Simulation summary

1. hydroxylated α-Al2O3(0001) surface with 15.3 bridging OH groups per nm², C atom (bonded to 3 H and N; one of 6 alike) of intact adsorbed Al(NMe2)3, areal coverage of 0.73 per square nanometer: r2SCAN+rVV10 shortest bond length C-H 1.09 Å, longest bond length C-H 1.11 Å, bond length C-N 1.45 Å, height above the adsorbate-free surface's top heavy atom 2.8 Å